crystal	symmetry	case	functional	remark	formation energy [eV]
I4 Se1 Tl2	I4/mmm	neutral point defect O_i, 28-atom supercell, referenced to the pure elements	r2SCAN+rVV10	doubtful: it includes the strain energy of another functional's geometry	-1.04